PBEsol on HSE06 geometries gives a boron-for-gallium substitution adjacent to a gallium vacancy defect in zincblende GaAs (charge -1, spin 1, about Cs symmetry, nucleus: As with 1 B at 2.12 Å and 2 Ga at 2.50 Å, with the most spin) a quadrupole coupling eQVzz/h of ⁷⁵As of 28.5 MHz and a net spin on the atom (in its Voronoi cell) of 0.293 electrons.